With DFT (r2SCAN), we obtain for Fe$_{7}$Co(100) (I4/mmm) (7.9-Å-thick slab) a mean distance to the nearest neighbour of 2.425 Å, a distance between the film's outermost nuclei of 6.200 Å and a shortest distance between two atoms of 2.367 Å.
Calculations on substitutional As on the O site in Rb$_{3}$WO$_{3}$F$_{3}$ (R3) (on 1 of 9 sublattice sites) with DFT (PBEsol) yield a lattice constant a of 6.547 Å, a lattice constant c of 16.37 Å, a mean distance from the doped site to its nearest neighbour of 2.466 Å and a change in volume per atom of 6.210 %.
With r2SCAN+rVV10+SOC, we obtain for substitutional Sn on the Si site (4-fold site) in Mo$_{2}$CoNiSi$_{2}$ (R3m) (on 1 of 8 sublattice sites) (remark: doubtful: it includes the strain energy of another functional's geometry) a substitution energy of 0.8 eV.
Calculations on Y substituting for Sr (next to 10 Ca and 2 Sr) in Sr3Ca5 (Cmmm) (16.7% Y) with DFT (r2SCAN) yield a lattice constant a of 11.37 Å, a lattice constant b of 11.51 Å, a lattice constant c of 5.654 Å, a mean distance from the doped site to its 12 nearest neighbours of 3.943 Å and a change in volume per atom of -3.560 %.
With r2SCAN+rVV10, we obtain for Hf$_{2}$Ru (P4/mmm) (remark: doubtful: it includes the strain energy of another functional's geometry) an energy of formation of -0.5 eV/atom.
With DFT-LDA, we obtain for MoSi2-type OsAl$_{2}$ a computed band gap of 0.2 eV.
With SevenNet-0+D3(BJ) (machine-learned potential), we obtain for substitutional P on the Sb site (site 2 of 3) in BiSb$_{3}$Se$_{4}$Te$_{2}$ (P1) (on 1 of 9 sublattice sites) a substitution energy of 1.0 eV.
Calculations on TaMoN2 (P-6m2) with PET-OMAD-S (machine-learned potential) yield an energy of formation of -0.9 eV/atom.
With AM05, we obtain for substitutional Sc on the Ti site in MgTiCu$_{4}$In$_{2}$ (P4/mmm) (on 1 of 4 sublattice sites) a density of states within about 0.4 eV of the Fermi level of 0.344 states/eV per atom.
With BEEF-vdW, we obtain for Ba$_{3}$MoO$_{6}$(010) (C2/m) (9.1-Å-thick slab) (remark: doubtful: the cells may differ in a second way, such as a distortion that only some of them made, so their differences needn't come from the stated change) an ionization energy of 5.0 eV.
With DFT (PBEsol), we obtain for Mo$_{3}$Co (Pm$\bar{3}$n) a density of states within about 0.4 eV of the Fermi level of 1.133 states/eV per atom, a spin polarisation near the Fermi level of -15.07 % and a largest spin moment on one atom of 0.923 μB.
Calculations on Mg3PdAl3Ge2 (P-62m) with r2SCAN+rVV10 (remark: doubtful: it includes the strain energy of another functional's geometry) yield an energy of formation of -0.4 eV/atom.
With rVV10, we obtain for a neutral missing S atom (site 2 of 3) in FeTa$_{2}$S$_{6}$ (C2/m) (27-site supercell) a density of states within about 0.4 eV of the Fermi level of 0.353 states/eV per atom, a spin polarisation near the Fermi level of -45.30 %, a net spin moment of the cell of 6.415 μB and a largest spin moment on one atom of 2.746 μB.
With BEEF-vdW, we obtain for La$_{3}$RhSe$_{2}$(110) (I4/mmm) (12.1-Å-thick slab) a density of states within about 0.2 eV of the Fermi level of 0.771 states/eV per atom.
Calculations on a neutral Y-on-In antisite in LaY2In6 (P6/mmm) (27-atom cell) with mBEEF yield a density of states within about 0.4 eV of the Fermi level of 0.450 states/eV per atom.
With PET-OMat-S (machine-learned potential), we obtain for CrCo$_{2}$(001) (Cmcm) (5.9-Å-thick slab) a surface energy of 2.7 J/m2.
Calculations on CrGe (P6/mmm) with DFT (PBEsol) yield a volume of 15 Å³/atom.
Calculations on Ti substituting for Ca in BaCa2Mg9 (R-3m) (16.7% Ti) with DFT (PBEsol) yield a spin polarisation near the Fermi level of 5.85 %.
With DFT (r2SCAN), we obtain for TiPtCo$_{2}$ (P2$_{1}$/m) an energy of formation of -0.5 eV/atom.
With MVS, we obtain for Au7Ag6 (R-3m) a density of states within about 0.4 eV of the Fermi level of 0.267 states/eV per atom.
Calculations on wolframite-type MgMoO4 (P2/c) with DFT-LDA (remark: doubtful: it includes the strain energy of another functional's geometry) yield an energy of formation of -2.7 eV/atom. Experimentally, MgMoO4 (monoclinic, C2/m) has a formation enthalpy of -1400.4 kJ/mol (298 K).
With hybrid DFT (HSE06), we obtain for the (100) surface of Pb3Sn2S5 (C2/m) (10.6 Å film) an ionization energy of 5.2 eV.
Calculations on substitutional Zn on the Al site (site 1 of 2) in YScAlN$_{3}$ (P3m1) (on 1 of 8 sublattice sites) with DFT (r2SCAN) (remark: doubtful: the moment doesn't fit the electron count, so bands are partly filled on this k-mesh) yield a net spin moment of the cell of 0.811 μB and a largest spin moment on one atom of 0.083 μB.
Calculations on Ru$_{6}$Pt(11$\bar{2}$0) (R$\bar{3}$m) (6.7-Å-thick slab) with DFT (PBEsol) yield a work function of 4.6 eV.
With DFT (r2SCAN), we obtain for the (110) surface of Ti3MnPd4 (P4/mmm) (4.4 Å film) (remark: doubtful) a density of states within about 0.2 eV of the Fermi level of 0.732 states/eV per atom, a spin polarisation near the Fermi level of -26.78 % and a largest spin moment on one atom of 3.254 μB.
Calculations on substitutional Pd on the Ni site (site 2 of 2) in CoPt$_{4}$Ni$_{2}$Cu (P4mm) (x_Pd = 12.5%) with optPBE-vdW yield a density of states within about 0.4 eV of the Fermi level of 1.232 states/eV per atom, a spin polarisation near the Fermi level of -31.21 %, a net spin moment of the cell of 16.51 μB and a largest spin moment on one atom of 1.871 μB.
Calculations on NaLi$_{2}$LaP$_{2}$(11$\bar{2}$0) (P$\bar{3}$m1) (10.7-Å-thick slab) with MS0 yield an electron affinity of 2.5 eV.
With DFT (r2SCAN), we obtain for Al substituting for V in Sr3V2O8 (R-3m) (25% Al) (remark: doubtful: the cell's symmetry or starting geometry may have kept it from a lower structure) a mean distance from the doped site to its 4 nearest neighbours of 1.739 Å.
Calculations on substitutional Cd on the Au site (site 2 of 5) in TiAu$_{9}$ (C2/m) (on 1 of 27 sublattice sites) with DFT (r2SCAN) yield a substitution energy of -0.5 eV.
Calculations on a sheet of SnTiNb2S8 (Cm) (1 layer) with HSE12 yield a density of states within about 0.2 eV of the Fermi level of 0.213 states/eV per atom.
Calculations on substitutional In on the Pt site (next to 6 Se) in a sheet of Pt$_{2}$SSe$_{3}$ (on 1 of 12 sublattice sites) with EV93 (remark: doubtful) yield a work function of 5.6 eV.
With hybrid DFT (HSE06), we obtain for Ba2CoN2 (C2/m) a density of states within about 0.2 eV of the Fermi level of 0.171 states/eV per atom, a spin polarisation near the Fermi level of -84.89 % and a largest spin moment on one atom of 1.707 μB.